When substitutional Hg on the In site (site 2 of 2) in Mg12PtIn3 [No. 123] (1 in 6) is calculated with r²SCAN, the lattice parameter along the a axis is 4.362 Å, the c-axis lattice parameter is 17.48 Å, the average of the 12 shortest interatomic distances from the doping site is 3.118 Å and the lattice volume change on a per-atom basis is -0.743 %. We ran r²SCAN on Y substituting for Sr in Ba2SrCa [P4/mmm] (1 in 8) and found that its lattice parameter along the a axis is 6.818 Å, its c-axis lattice parameter is 4.837 Å, its average of the 8 shortest interatomic distances from the doping site is 4.006 Å and its lattice volume change on a per-atom basis is -2.245 %.